DFT results

HfZr2Ti2N5 in C2/m, neutral Hf-on-Zr antisite, 30-atom cell
functional: PW91
near-Fermi-level density of states (DOS, window half-width ≈ 0.4 eV): 0.371 states/eV per atom

Bh PtCo in P-6m2, (11-20) face, 8.0 Å thick film
functional: DFT (PBEsol)
average nearest-neighbour interatomic distance: 2.465 Å
z_max − z_min of the slab's atomic positions: 6.727 Å
shortest interatomic distance: 2.384 Å

ZnMgO₂ in P3m1, substitutional nitrogen on the oxygen site (site 6 of 6), substitution level 1/18
functional: SevenNet-l3i5 (machine-learned potential)
substitutional energy: 4.2 eV

rocksalt TaC in Fm-3m, (110) face, 12.6 Å thick film
functional: DFT-LDA
computed band gap Eg: 0.0 eV